* amorphous InGaZnO4 (cooled at 3 K/ps), O atom (bonded to 2 In and 1 Zn; 3.19 Å from the defect) at interstitial H (charge +1; as a hydroxyl; nearest metals Ga at 2.3 Å, Ga at 2.7 Å, In at 2.8 Å, Zn at 2.9 Å and In at 3.0 Å): r²SCAN (remark: such values missed their lab check; a learned potential made the glass; includes a lasting rearrangement of the glass) oxygen-17 quadrupolar coupling C_Q 5.00 MHz, asymmetry parameter of the nuclear quadrupole interaction 0.21
* slab model of the orthorhombic Pca21 HfO2 (111) surface (free-standing, 8 cation layers), polar axis ∥ c, uncapped, with in-plane lattice relaxation, areas quoted as cut: one-shot HSE06 on r2SCAN+rVV10 orbitals and geometries (remark: this method missed its lab check; the k-mesh can miss a band edge) ionization energy from the bulk VBM at the positive polar surface 6.22 eV, bulk-referenced IP on the negative side of the polarization 10.05 eV
* a single Ru adatom on monolayer h-BN, unreacted with the surface: HSE06+D3(BJ)//r2SCAN+rVV10 (remark: the same calculation in r2SCAN+rVV10 missed its lab check) energy released on adsorbing a free atom from vacuum (positive if exothermic) 0.77 eV
* reaction MoCp2Cl2* → MoCpCl2* + (Cp)* on Mo(110): r2SCAN+rVV10//rev-vdW-DF2 (remark: the same calculation in rev-vdW-DF2 missed its lab check; the path may rise further; it probably has a faster way to split; only an estimate, as no saddle converged; further bonds break past the saddle) activation energy (Ea) relative to the adsorbed reactant state 0.11 eV, apparent activation barrier, referenced to the gas-phase reactant -3.50 eV
* gaseous AsH2(OH), name: hydroxyarsine: ωB97M-V//ωB97X-D3(BJ) As 4p character of the vertically ionized orbital 62 %, H 1s character of the vertically ionized orbital 17 %, As 4s character of the vertically ionized orbital 16 %, O 2p character of the vertically ionized orbital 4 %, √⟨r²⟩ of the orbital emptied upon vertical ionization 1.5 Å
* an isolated pair of neutral Te and W atoms, lowest electronic state found, classical scattering by the repulsive part of the potential, by centre-of-mass energy: scalar-relativistic LDA (remark: not checked against measurements) momentum-transfer cross section at 100 eV 5.66 Å², momentum-transfer cross section at 300 eV 3.67 Å², momentum-transfer cross section at 1000 eV 2.10 Å², momentum-transfer cross section at 3000 eV 1.19 Å²
* rutile TiO2, (110) film at 0% biaxial strain, space group P42/mnm, the ideal rutile cell's axes a ≤ b: PBEsol on r2SCAN+rVV10 geometries (remark: this method missed its lab check) high-frequency dielectric constant along a 7.40, ε∞ (E ∥ b) 7.40, high-frequency dielectric constant along c 8.85
* amorphous In-Ga-Zn oxide (In:Ga:Zn = 1:1:2), H atom (of a hydroxyl; nearest O at 0.970 and 2.37 Å; its O has Zn at 2.03 Å (which has 5 O), Zn at 2.07 Å (4 O), In at 2.48 Å (6 O)) at interstitial H (charge -1; as a hydroxyl; nearest metals Zn at 2.4 Å, Zn at 2.5 Å, Zn at 2.6 Å, In at 2.8 Å and Zn at 3.1 Å): r²SCAN (remark: such values missed their lab check, which had only other elements; a learned potential made the glass; it may ionize in a larger cell; metals trap two of the electrons, and in HSE06 such forms are almost never as stable as charge +1) NQCC C_Q for ²H 0.289 MHz, asymmetry parameter of the nuclear quadrupole interaction 0.05
* aqueous [Hf(NH3)(OH)4(H2O)], distorted octahedral, singlet: ωB97M-V/SMD//B3LYP-D4 with no outer waters Hf–NH3 Wiberg bond index 0.32, smallest Hf–O(hydroxide) Wiberg bond index (WBI) 0.75, largest Hf–hydroxide Wiberg bond order 0.83, WBI(Hf–OH₂) 0.28
* 4-atom Pt cluster on TiN(111) capped by 1 ML NH occupying the N sites of the following layer, unreacted on the surface: r2SCAN+rVV10 (remark: this method missed its lab check; rests on an intact structure that is metastable against reacting with the surface; an idealized termination) energy of the heaped or upright form less the flat-lying form -1.06 eV
* gaseous CHCl, name: chloromethylene: ωB97M-V//ωB97X-D3(BJ) (remark: not checked against measurements) vertical electron detachment energy of the anion 1.49 eV
* adsorbed Ta(C2H4)Cl4 on Al-terminated Al3Ta(110): rev-vdW-DF2 (remark: this method missed its lab check) formation energy w.r.t. Ta(s) + CH4(g) + HCl(g) + H2(g) -3.48 eV
* amorphous Ga-Zn-O with Ga:Zn = 1:5, 12 O atoms (those within 4 Å of the defect) at an O vacancy (charge +2; the missing O was bonded to 4 Zn; nearest metals Zn at 2.3 Å, Zn at 2.7 Å, Zn at 2.8 Å, Zn at 3.4 Å and Zn at 3.7 Å): r²SCAN (remark: not checked against measurements; a learned potential made the glass; without the cell's charged background, about 0.2 eV higher per unit of positive charge) average initial-state O 1s BE shift vs. the same atoms in the defect-free cell 0.06 eV
* gas-phase reaction In(NMe2)3 + NH3 → In(NH2)(NMe2)2 + HNMe2: ωB97M(2)//PBE0-D3(BJ) (remark: not checked against measurements; the saddle lies below the separated products; the reactants first form a complex; the barrier from the reactants' complex may be much higher) enthalpy of activation, ΔH‡, at T = 298 K for a single step, with separated reactants as the zero of enthalpy -19.1 kJ/mol
* Ta(N(CH3)2)(NH3) adsorbed on N-terminated ε-TaN(10-11): rev-vdW-DF2 d_min(Ta–N), adsorbate Ta to surface N 2.07 Å, shortest Ta_ads–Ta_surf distance 2.87 Å, longest tantalum-nitrogen bond length in the adsorbate 2.30 Å, intra-adsorbate C–N bond length 1.46 Å
* dissociation of gas-phase ZrO(OH)⁺ into Zr(OH)⁺ and O: ωB97M-V//ωB97X-D3(BJ) (remark: not checked against measurements) ΔE of dissociation at 0 K 7.12 eV
* bare C54-TiSi2(001), Si atom (bonded to 2 H and 2 I) of intact adsorbed SiH2I2, coverage 0.64 per nm²: r2SCAN ΔSCF on r2SCAN+rVV10 geometries (remark: not checked against measurements; the thin slab distorts; the surface is metastable, as it has a lower form; at best metastable, as a reacted form is lower) vacuum-referenced Si 2p3/2 binding-energy shift (work function of the adsorbate-free surface added) vs. gas-phase SiH2I2 (Si bonded to 2 H and 2 I) -3.14 eV, initial-state ΔBE of Si 2p3/2 (reference: Si bonded to 2 H and 2 I in SiH2I2 vapor, work function of the adsorbate-free surface added) 0.27 eV, final-state (screening) part of the Si 2p3/2 shift (relative to Si bonded to 2 H and 2 I in gaseous SiH2I2, after adding the adsorbate-free surface's work function) -3.41 eV
* Cl-terminated Ge(111), reaction GeH4(g) + Cl* → H* + GeH3Cl(g) (exchange with a surface group; the two bonds swap partners) at a surface Ge atom, surface cell area 1.25 nm²: HSE06-D3(BJ)//r2SCAN+rVV10 (remark: not checked against measurements) binding energy before reaction (negative if bound) -0.19 eV, energy of reaction between isolated reactants and isolated products 0.03 eV, energy of the adsorbed products relative to the separated reactants, before desorption -0.32 eV, E_des (product) 0.35 eV
* Ir(111) surface, no adsorbates or surface termination groups, reaction SiH3* → SiH2* + H* (further dissociation; following SiH4 → SiH3* + H*; the grafted Si is bonded to three Ir of the surface), surface cell area 1.02 nm²: rev-vdW-DF2//r2SCAN+rVV10 (remark: not checked against measurements; a ligand had already left the adsorbed group, unlike in the equation; the starting fragment isn't quite the equation's) reaction energy, E(products) − E(reactants) -0.61 eV, E_rxn to the product, at the best site located -0.66 eV
* adsorbate-free W (110) facet, N atom (in C4H12N2Sn; bonded to 2 C and Sn) of reacted Sn(NMe2)4 (split into C4H12N2Sn (on W) and 2 × C2H6N (on W)), θ = 0.88 nm⁻²: PBEsol ΔSCF on r2SCAN+rVV10 geometries (remark: its lab check passed, but had no case like this; other products may be lower; the hole is probably overscreened in this small cell; a charge-transfer final state, so the main line may lie higher) N 1s binding energy (referenced to the Fermi level, calibrated to one measured line) 398.05 eV
* 4H-silicon carbide in P63mc, F_i-F_i pair, polytype 4H, defect charge -1, total spin 1/2, point group close to Cs: PBEsol on HSE06 geometries (remark: this charge is never the stable one) net unpaired spin on all carbon atoms combined 0.80 electrons, net unpaired spin on all fluorine atoms combined 0.10 electrons, net unpaired spin on all silicon atoms combined 0.11 electrons
* carbon in Fd-3m, Zn_C center, charge state -2: GGA-PBEsol (remark: from a small supercell, whose images affect the defect strongly) nearest-neighbor Zn–C distance (4 C atoms) 1.78 Å, harmonic zinc–carbon stretch constant for the 4 closest carbon atoms 22.7 eV/Å²
* N dopant at the O site of amorphous In-Ga-O with cation ratio In:Ga = 1:2, relative to half a molecule each of N2 and O2, electron chemical potential at the CBM, O site originally bonded to Ga at 1.87, 1.88 and 2.04 Å: HSE06 (relaxed in HSE06) (remark: a learned potential made the glass; not checked against measurements, and a related check on crystals missed; one site in one model) formation energy in charge state +1 5.19 eV, formation energy in charge state 0 4.36 eV, formation energy in charge state -1 3.48 eV
* F⁻ attack on a Ge(SiH3)(OH)2-SiH3 cluster representing SiGe with Ge–Si bond rupture in aqueous medium, extra explicit waters: 2, etchant: 1 M, mechanism: associative: ωB97M-V/SMD//B3LYP-D4 (remark: this method missed its lab check; ωB97M-V's barriers for Ge and SiGe are far above those from measured etch rates) gas-phase electronic energy component of the Gibbs free energy of activation at 25 °C -50.7 kJ/mol, ΔΔG‡_solv (continuum model, 25 °C) 116.7 kJ/mol, zero-point vibrational energy (ZPVE) contribution to the Gibbs energy of activation at 25 °C -7.4 kJ/mol, finite-temperature enthalpy correction to the Gibbs free energy barrier (without ZPVE) at 25 °C -0.7 kJ/mol, entropic contribution (−TΔS‡) to the Gibbs free energy of activation at 25 °C 49.6 kJ/mol
* α-cristobalite SiO2 (101) with silanol number αOH = 4.9 nm⁻² (single silanols), surface O atom (bonded to Si, and to Sn of the adsorbate; 0.4 Å below the adsorbate-free surface's top heavy atom) beside the adsorbed product of the step O-Sn(NMe2)3* + H2O → O-Sn(NMe2)2(OH)* + HNMe2 (earlier: Sn(NMe2)4 binds at O-H and loses NMe2 as HNMe2), θ = 0.61 nm⁻²: r2SCAN ΔSCF on r2SCAN+rVV10 geometries (remark: its lab check passed, but had no case like this; the product may have lower forms) O 1s XPS peak position on a binding-energy scale zeroed at the adsorbate-free surface's vacuum level and calibrated with one measured line 536.95 eV, O 1s core-level shift with respect to the substrate line -1.03 eV, O 1s core-level shift excluding final-state screening, relative to the same line of the substrate -0.41 eV, final-state component of the O 1s CLS (referenced to the substrate line) -0.62 eV
* (2×1) reconstruction of clean Si(001), gain peak (mostly the Si-H stretch of SiH3 bonded to Si) in the infrared difference spectrum (after less before, reacting groups only, field normal to the surface, 20 cm-1 line width) of the step Si2H6(g) → Si2H5* + H* (at the two atoms of one dimer (bare Si and bare C)), 2.4 nm² supercell: r2SCAN+rVV10 (remark: not checked against measurements; this method's intensities are noisy on Si and Ge, and weak ones by twofold or more; the product may have lower forms) IR intensity gained per cell (single-line equivalent at equal height) 18 km/mol
* SrTiO3–SrHfO3 perovskite superlattice with (001) orientation, 1 and 1 cation planes in turn, stress-free, space group Pc, pseudocubic axes a ≤ b, single domain at 0 K and fixed strain: LDA (remark: the same calculation in r2SCAN+rVV10 missed its lab check; the cell is polar, so this may be a frozen ferroelectric's response; its symmetry isn't settled; omits the quantum motion that keeps real SrTiO3 non-polar) lower bound on the mean static permittivity 54, out-of-plane static relative permittivity 47.0, lower bound on the static permittivity along a 58, lower bound on the static permittivity along b 58, total (ionic + electronic) dielectric constant in the c direction 47.0
* [Co(NH3)3(H2O)3]2+ in water, octahedrally coordinated, quartet spin state: ωB97M-V/SMD//B3LYP-D4 with no outer waters IAO net charge q(Co) 1.39 e, IAO fragment charge averaged over the NH3 ligands 0.12 e, IAO group charge averaged over the water ligands 0.08 e, most positive IAO partial charge among the hydrogen atoms 0.431 e, spin population at the Co center 2.78
* slab of AlN(10-10) with one OH adsorbed at each top-layer Al site and one H at each top-layer N site, etch step *Al + *OH + HF(g) → *Al-F + H2O(g) (HF turning OH into H2O), 0.93 nm² supercell: r2SCAN+rVV10 (remark: the surface is metastable, as it has a lower form) change in zero-point energy from the adsorbed reactant to the transition state -0.04 eV, zero-point correction to the barrier measured from the separated reactants 0.06 eV, ZPE correction to the reactant adsorption energy 0.1 eV, zero-point energy correction to the reaction energy from separated reactants to separated products 0.01 eV
* Rh in Fm-3m, open step along [11-2] on the (111) surface, unreconstructed, one layer high, from the vicinal (465) surface with terraces 13.3 Å wide, for the Rh atom with 8 neighbours within 3.20 Å: GGA-PBEsol displacement u⊥ from the bulk lattice site (normal to the vicinal plane, positive outwards) -0.10 Å, average bond length change relative to bulk -1.4 %, centroid of the occupied d-projected DOS with respect to EF -2.50 eV
* rutile SnO2 in P42/mnm, Ga on Sn's site, charge 0, spin 1/2, about C2v symmetry, nucleus: Ga with 6 O at 1.90 to 2.20 Å, part of the defect, 2.2 Å from the atom with the most spin: r2SCAN on HSE06 geometries (remark: the isotropic part lacks core polarization; in a test radical the isotropic part was over 25% off the all-electron value) ⁶⁹Ga isotropic hyperfine coupling -34.1 MHz, anisotropic part (A∥ − a_iso)/2 of the ⁶⁹Ga hyperfine interaction 0.34 MHz
* 2H-molybdenum disulfide in P63/mmc, Be_Mo center: HSE zero-phonon line energy E_ZPL for capture of a hole by the defect with charge -2 0.96 eV, Franck-Condon shift dFC for capture of a hole by a center of charge -2 0.04 eV, peak emission energy Eem for hole capture at charge -2 (if radiative) 0.92 eV, PL band width W(300 K) for hole capture by the -2 state 0.11 eV